trigonal Hf4S3Se5 (P3m1, no. 156), P atom occupying a Se lattice site (site 4 of 5), 1 out of 20
functional: HSE06+D3(BJ)
remark: doubtful: a missing or small moment may come from starting with too little spin, or none
theoretical widest DOS gap near the Fermi level EF: 0.775 eV
theoretical E_gap (HOMO-LUMO): 0.000 eV
total spin moment per cell: 0.000 Bohr magnetons
largest local magnetic moment (spin contribution): 0.000 Bohr magnetons